Q: What does rVV10 give for C7H3F2As [P2_1/m, no. 11]?
A: The mean atomic volume is 13.1 Å^3/atom.

Task: estimate the hybrid DFT (HSE06) result for GeSe2 [P3121].
Answer: computed E_g^dir 2.192 eV and hole effective mass (harmonic mean over directions) 0.821 m₀
Experiment gives GeSe2 (P21/c) a band gap of 2.5 eV (crystalline).

Q: What does DFT (r2SCAN) give for Zr3HfY4O14 [R-3m, no. 166] (-1.5% (0001) biaxial strain)?
A: The (0001) out-of-plane strain is 1.150 %.

Q: What does PET-OMat-S (machine-learned potential) give for Hg3Be4S3Te4 [R3m]?
A: The mean atomic volume is 24.0 Å^3/atom.

Q: What does PET-OMat-S (machine-learned potential) give for NbTa2B4 [Immm, no. 71]?
A: The bulk elastic modulus is 280 GPa.

Q: What does PET-OMat-S (machine-learned potential) give for Ti2CuTe4 [C2/m, no. 12]?
A: The mean atomic volume is 24.2 Å^3/atom.

Q: What does DFT (LDA) give for Cs3RbO2 [P-4m2]?
A: The mean atomic volume is 27.3 Å^3/atom.

Task: estimate the DFT-PBEsol result for CoIr4Hf5 [P4/mmm, no. 123] (remark: not the ground state).
Answer: formation energy per atom -0.75 eV/atom

Task: estimate the PBEsol+U result for TiCo2NiO6 [R3, no. 146].
Answer: total magnetic moment per atom 0.20 Bohr magnetons per atom

Task: estimate the TM result for GaNi2Co [P4/mmm, no. 123] (-3% (001) biaxial strain).
Answer: total magnetic moment per atom 0.47 Bohr magnetons per atom

Task: estimate the DFT-PBEsol result for CuNi2 [P2/m, no. 10].
Answer: mean atomic volume 10.7 Å^3/atom

Task: estimate the DFT (r2SCAN) result for Sr2Pt2SiGe5 [Amm2].
Answer: volumetric mass density 7.856 g/cm3, mean nearest-neighbour distance 2.635 Å, cell length a 6.333 Å, b lattice parameter 6.382 Å, cell length c 10.01 Å and ⟨d⟩ from the Pt site to its 5 NNs 2.500 Å

Q: What does HSE06+D3(BJ) give for γ-SeO2 [Pmc2_1, no. 26] (-3% (001) biaxial strain)?
A: The computed E_g^dir is 5.460 eV.

Q: What does hybrid DFT (HSE06) give for NiSr3O4 [Pm-3m, no. 221] (remark: not the ground state)?
A: The hole effective mass (harmonic mean over directions) is 0.954 m₀ and the maximum local spin moment is 1.785 μ_B.

Q: What does DFT (LDA) give for Sc4Au3Cu [P4/mmm] (+1.5% biaxial strain in the (001) plane)?
A: The computed E_g is 0.00 eV.

Task: estimate the DFT (r2SCAN) result for GaScBr6 [Fm-3m, no. 225] (at the lattice parameters of YGaBr6).
Answer: mean nearest-neighbour distance 2.612 Å and ⟨d⟩ from the Sc site to its 6 NNs 2.712 Å